Formula & Symmetry & Case & Functional & Remark & Result \\
\hline
trigonal AlGa2InAs4 & P3m1, No. 156 & neutral arsenic-site vacancy (V(As)) (next to 3 Ga and 1 In), supercell size: 32 atoms & PBE+D3(BJ) & doubtful & total spin magnetic moment of the cell 0.294 μ_B; largest single-site spin moment (m_max) 0.040 μ_B \\
monoclinic VTi2HfO8 & Pm, No. 6 & neutral oxygen-site vacancy (v(O)) (site 8 of 8), supercell size: 24 atoms & PBEsol+U & - & total spin magnetic moment of the cell 2.001 μ_B; largest single-site spin moment (m_max) 1.001 μ_B \\
Mg3ZnO4 & Pm-3m & neutral H interstitial, 32-atom cell & DFT (PBE) & doubtful & total spin magnetic moment of the cell 0.410 μ_B; largest single-site spin moment (m_max) 0.030 μ_B \\
trigonal tin nitride & P31c, No. 159 & neutral tin-site vacancy (V(Sn)) (site 1 of 2), supercell size: 28 atoms & DFT (PBEsol) & doubtful & total spin magnetic moment of the cell 4 μ_B \\
monoclinic AlInPAs & Pm, No. 6 & substitutional germanium on the arsenic site (Ge(As)) (site 2 of 3), site fraction 1/6 & DFT (PBEsol) & doubtful & total spin magnetic moment of the cell 0.408 μ_B; largest single-site spin moment (m_max) 0.064 μ_B \\
TlLuPI & - & substitutional sulfur on the iodine site (S(I)) in a sheet, doped with 25% sulfur & WC & doubtful & total spin magnetic moment of the cell 0.000 μ_B; largest single-site spin moment (m_max) 0.000 μ_B \\
In3Ga9Te2SeS9 & P31m & neutral Ga-on-S antisite (site 2 of 4), 24-atom cell & hybrid DFT (HSE06) & doubtful & total spin magnetic moment of the cell 0.000 μ_B; largest single-site spin moment (m_max) 0.000 μ_B \\
bcc iron & - & substitutional lithium impurity (Li(Fe)), doped with 12.5% lithium & MS2 & - & total spin magnetic moment of the cell 15.28 μ_B; largest single-site spin moment (m_max) 2.381 μ_B \\